[Boltzmann equation in r2SCAN+rVV10] Sn19Zn4Sr3Ba (space group No. 146): relative coherence contribution to the lattice thermal conductivity at room temperature (dispersion-corrected r2SCAN) = 53 %, anisotropy factor κ_lat(max)/κ_lat(min) at room temperature from the BTE with the r2SCAN meta-GGA = 1.03, 300 K lattice thermal conductivity (LTC) in the lowest-κ direction from r2SCAN Boltzmann transport calculations = 0.31 W/(m K), mean phonon Γ/ω (r2SCAN+vdW, 300 K) = 5.2 %, directionally averaged lattice thermal conductivity κL at room temperature from the r2SCAN phonon BTE = 0.31 W/(m K)
[Boltzmann equation in r2SCAN+rVV10] Bi2NbRb7Sb2 (space group No. 74): relative coherence contribution to the lattice thermal conductivity at room temperature (dispersion-corrected r2SCAN) = 20 %, anisotropy factor κ_lat(max)/κ_lat(min) at room temperature from the BTE with the r2SCAN meta-GGA = 1.68, 300 K lattice thermal conductivity (LTC) in the lowest-κ direction from r2SCAN Boltzmann transport calculations = 0.32 W/(m K), mean phonon Γ/ω (r2SCAN+vdW, 300 K) = 3.5 %, directionally averaged lattice thermal conductivity κL at room temperature from the r2SCAN phonon BTE = 0.41 W/(m K)